Computed values

La2MnFeO6 [P-1] was studied in r²SCAN+U, where its formation energy from the elements equals -2.91 eV per atom.

Within r2SCAN, zinc titanium nitride [Pmc2_1] is found to have a formation energy from the elements of -1.06 eV per atom.

LaPt3P [P4/nmm] was studied in r2SCAN, where its formation energy from the elements equals -1.15 eV per atom.

Within r²SCAN+rVV10, gallium iodate [P6_3] is found to have a formation energy from the elements of -0.65 eV per atom.

Within r²SCAN+rVV10, KPbP [R3m] is found to have a formation energy from the elements of -0.39 eV per atom.

Within PBE, cubic perovskite strontium cobaltite [Pm-3m] is found to have a formation energy from the elements of -1.69 eV per atom.

Within r2SCAN, AcCrS3 [Pnma] is found to have a formation energy from the elements of -1.81 eV per atom.

Within r2SCAN, Sr2CuCoO4 [Pmmm] is found to have a formation energy from the elements of -1.99 eV per atom.

CeAu4Bi [P6_3mc] was studied in r2SCAN, where its formation energy from the elements equals -0.46 eV per atom.

Within PBE, TmPd4In3 [P4/mmm] is found to have a formation energy from the elements of -0.66 eV per atom.

Within r²SCAN+D4, MoTeS [Pmma] is found to have a formation energy from the elements of -0.64 eV per atom.

GdZnBr4Cl [P4/n] was studied in r2SCAN, where its formation energy from the elements equals -1.71 eV per atom.

Within PBE, WRuB4 [P-6m2] is found to have a formation energy from the elements of -0.31 eV per atom.

Within PBE, W2Os5AlB2 [P4/mbm] is found to have a formation energy from the elements of -0.22 eV per atom.

CsCuFeF6 [C2/m] was studied in r²SCAN+U, where its formation energy from the elements equals -2.52 eV per atom.

Within r2SCAN, ZrReP [P-62m] is found to have a formation energy from the elements of -0.95 eV per atom.

SnV2TcO8 [C2/m] was studied in r²SCAN+U, where its formation energy from the elements equals -2.15 eV per atom.

Within r2SCAN, Zr5C4O [C2/m] is found to have a formation energy from the elements of -1.43 eV per atom.

Within PBE, NaNbO3 [R-3c] is found to have a formation energy from the elements of -2.49 eV per atom. Experiment gives NaNbO3 (Pbcm) a formation enthalpy of -2.7277 eV/atom (298 K).

SrLaCoMnO6 [Cm] was studied in r²SCAN+U, where its formation energy from the elements equals -2.55 eV per atom.

Within r2SCAN, BaPt4Au [P-6m2] is found to have a formation energy from the elements of -0.56 eV per atom.

Mn2TiGa [Fm-3m] was studied in r2SCAN, where its formation energy from the elements equals -0.27 eV per atom.

sodium iron phosphate [Cmcm] was studied in r²SCAN+U, where its formation energy from the elements equals -2.31 eV per atom.

Within r²SCAN+U, K5NiSi2O8 [Cc] is found to have a formation energy from the elements of -2.22 eV per atom.

Within r²SCAN+rVV10, Ca2Bi [I4/mmm] is found to have a formation energy from the elements of -0.94 eV per atom.

Within PBE, Ta3MoN4 [P-6m2] is found to have a formation energy from the elements of -0.92 eV per atom.

Within PBE, Na3LuBr6 [P-31c] is found to have a formation energy from the elements of -1.69 eV per atom.

RbMn3CrO8 [P2/m] was studied in r²SCAN+rVV10, where its formation energy from the elements equals -2.17 eV per atom.

UWCN [Pnma] (spin-unpolarized) was studied in r2SCAN, where its formation energy from the elements equals -0.76 eV per atom.

Within r2SCAN, manganese hexafluorozirconate [Imma] is found to have a formation energy from the elements of -3.53 eV per atom.

Within r²SCAN+rVV10, sulfur [P3_121] is found to have a formation energy from the elements of 0.02 eV per atom. When S (monoclinic, P21/c) is measured, the formation enthalpy is 0.3 kJ/mol (298 K, calorimetry).

Ti5Sn2S12 [C2/m] was studied in r²SCAN+rVV10, where its formation energy from the elements equals -1.27 eV per atom.